Task: estimate the PBEsol result for an unsupported (0001) film with a thickness of 1.19 nm, made of cobalt (No. 194) (6 atomic layers, with 9.6 H atoms/nm² adsorbed in an ordered layer on the top face, 300 K, current along [11-20], by projection on atomic spheres).
Answer: ballistic conductance projected onto the H adsorbate, normalized to the total 0.3 %, layer-resolved ballistic conductance fraction (layer 1 from the top) 19.8 %, layer-resolved ballistic conductance fraction (layer 2 from the top) 14.1 %, layer-resolved ballistic conductance fraction (layer 3 from the top) 16.1 %, layer-resolved ballistic conductance fraction (layer 4 from the top) 17.3 % and layer-resolved ballistic conductance fraction (layer 5 from the top) 13.5 %

Task: estimate the r2SCAN result for an unsupported (110) film with a thickness of 2.94 nm, made of molybdenum disilicide (No. 139) (13 atomic layers, with 5.6 F atoms/nm² adsorbed in an ordered layer on the top face, 300 K, current along [1-1-1], by projection on atomic spheres).
Answer: relative contribution of atomic layer 6 from the top (molybdenum and silicon) to the ballistic conductance 3.7 %, relative contribution of atomic layer 7 from the top (molybdenum and silicon) to the ballistic conductance 3.5 %, relative contribution of atomic layer 8 from the top (molybdenum and silicon) to the ballistic conductance 3.6 %, relative contribution of atomic layer 9 from the top (molybdenum and silicon) to the ballistic conductance 4.0 %, relative contribution of atomic layer 10 from the top (molybdenum and silicon) to the ballistic conductance 4.4 % and relative contribution of atomic layer 11 from the top (molybdenum and silicon) to the ballistic conductance 4.9 %

Task: estimate the r2SCAN result for an unsupported (101) film with a thickness of 1.83 nm, made of titanium trialuminide (No. 139) (D022 structure, 21 atomic layers, both faces Al-terminated and cut 0.87 Å above the next Al layer, 300 K, current along [010], by projection on atomic spheres).
Answer: layer-resolved ballistic conductance fraction (layer 7 from the top, Ti plane) 16.0 %, layer-resolved ballistic conductance fraction (layer 8 from the top, Al plane) 0.9 %, layer-resolved ballistic conductance fraction (layer 9 from the top, Al plane) 0.9 %, layer-resolved ballistic conductance fraction (layer 10 from the top, Al plane) 0.8 % and layer-resolved ballistic conductance fraction (layer 11 from the top, Ti plane) 16.0 %

Task: estimate the r2SCAN result for an unsupported (110) film with a thickness of 1.21 nm, made of metallic rhodium (No. 225) (9 atomic layers, with 9.8 H atoms/nm² adsorbed in an ordered layer on the top face, 300 K, current along [1-10], by projection on atomic spheres) (remark: magnetic here, unlike the bulk, perhaps spuriously; functionals differ widely on its moments).
Answer: layer-resolved ballistic conductance fraction (layer 6 from the top) 10.3 %, layer-resolved ballistic conductance fraction (layer 7 from the top) 9.9 %, layer-resolved ballistic conductance fraction (layer 8 from the top) 10.7 % and layer-resolved ballistic conductance fraction (layer 9 from the top) 11.8 %

Task: estimate the PBEsol result for a free-standing 1 nm thick (111) film of Ni (Fm-3m) (5 atomic layers, 300 K, current along [10-1], by projection on atomic spheres).
Answer: layer-resolved ballistic conductance fraction (layer 1 from the top) 21.7 %, layer-resolved ballistic conductance fraction (layer 2 from the top) 19.6 % and layer-resolved ballistic conductance fraction (layer 3 from the top) 17.4 %

Q: What does r2SCAN give for an unsupported (111) film with a thickness of 2.84 nm, made of Al2Sc (No. 227) (25 atomic layers, both faces Al-terminated and cut 1.64 Å above the next Sc layer, 300 K, current along [10-1], by projection on atomic spheres)?
A: The layer-resolved ballistic conductance fraction (layer 13 from the top, Al plane) is 1.9 %.

Q: What does r2SCAN give for an unsupported (010) film with a thickness of 2.93 nm, made of titanium disilicide (No. 63) (21 atomic layers, both faces Si-terminated and cut 1.99 Å above the next Ti layer, 300 K, current along [100], by projection on atomic spheres)?
A: The layer-resolved ballistic conductance fraction (layer 7 from the top, Ti plane) is 8.5 %, the layer-resolved ballistic conductance fraction (layer 8 from the top, Si plane) is 0.8 %, the layer-resolved ballistic conductance fraction (layer 9 from the top, Si plane) is 0.8 %, the layer-resolved ballistic conductance fraction (layer 10 from the top, Ti plane) is 7.8 % and the layer-resolved ballistic conductance fraction (layer 11 from the top, Si plane) is 1.7 %.